Simulation summary

When an O atom (bonded to 2 In, 1 Ga and 1 Zn at 2.02 to 2.27 Å) in amorphous InGaZnO4 (defect-free, quenched sample 7) is calculated with HSE06 on r²SCAN geometries (remark: such values missed their lab check; a learned potential made the glass), the ¹⁷O C_Q is 3.04 MHz.